First-principles data

Sn2InCdO6 (R3) | r2SCAN | shear modulus of elasticity 48 GPa | elastic modulus 131 GPa
FeB-type TiSi (Pnma) | r2SCAN | shear modulus of elasticity 106 GPa | elastic modulus 259 GPa; vs lab value: Young's modulus 214.84 GPa
YCoSi (Pnma) | r2SCAN | shear modulus of elasticity 63 GPa | elastic modulus 155 GPa
PdHfO4 (Pnc2) | r2SCAN | shear modulus of elasticity 74 GPa | elastic modulus 197 GPa
Zn3Li2O4 (P-4m2) | r2SCAN | shear modulus of elasticity 54 GPa | elastic modulus 143 GPa
Fe6P2H (Fm-3m) | r2SCAN | shear modulus of elasticity 62 GPa | elastic modulus 165 GPa
Al2Ni2TaSc (Cmc21) | r2SCAN | shear modulus of elasticity 84 GPa | elastic modulus 213 GPa
FeB-type hafnium monosilicide (Pnma) | r2SCAN | shear modulus of elasticity 103 GPa | elastic modulus 255 GPa
Ta5Ni4P4 (I4/m) | r2SCAN | shear modulus of elasticity 123 GPa | elastic modulus 316 GPa
MgIn2SnN4 (Pmn21) | r2SCAN | shear modulus of elasticity 61 GPa | elastic modulus 160 GPa
NbZr3N (Pm-3m) | r2SCAN | shear modulus of elasticity 82 GPa | elastic modulus 210 GPa
Ba6Y2Ti4O17 (P63/mmc) | r2SCAN | shear modulus of elasticity 56 GPa | elastic modulus 144 GPa
VMgO2 (R-3m) | r2SCAN | shear modulus of elasticity 121 GPa | elastic modulus 296 GPa
TaHf3N (Pm-3m) | r2SCAN | shear modulus of elasticity 102 GPa | elastic modulus 257 GPa
LuB3 (Pmc21) | r2SCAN | shear modulus of elasticity 141 GPa | elastic modulus 334 GPa
DyB2C (P42/mbc) | r2SCAN | shear modulus of elasticity 151 GPa | elastic modulus 357 GPa